First-principles data

ωB97M-V/SMD//B3LYP-D4 with no outer waters run on [Ce(O₂)(H₂O)₆]2+ (solvent: water), distorted dodecahedral, singlet, ligand bound by 2 O; ligand, in any protonation state: peroxide (remark: a structure keeps a stray imaginary mode) finished: WBI(Ce–O_ligand) = 1.07, lowest Ce–O(H2O) WBI = 0.33, max Wiberg BO for Ce–aqua bonds = 0.38